Calculations on the recoil ejection of SiF3 from the surface of H/Si(111) (initially one H atop each surface Si) with 3.5 × 10¹⁴ cm⁻² of added HF (recoil group: whole SiF$_{3}$, direction: outward normal, surface attachment: 1 Si-Si bond, depth of group's Si below highest atom: 0.93 Å, cell: 1.15 nm², temperature: 0 K) with r2SCAN molecular dynamics (remark: not checked against measurements) yield an outward kinetic energy left to the SiF3 once it has escaped (estimated after a recoil of 4.498 eV) of 0.01 eV and an outward kinetic energy left to the SiF3 once it has escaped (estimated after a recoil of 4.745 eV) of 0.27 eV.